[PBEsol ΔSCF on r²SCAN geometries] wurtzite BeO (P63mc), F on O's site next to F on O's site, charge -2, atom: Be with 2 O at 1.74 to 1.83 Å, 2 Be at 2.05 to 2.20 Å and 1 F at 2.12 Å, 1.2 Å from the defect (remark: such values missed their lab check, which had only other elements): Be 1s core-level binding energy shift from the defect-free crystal = -2.62 eV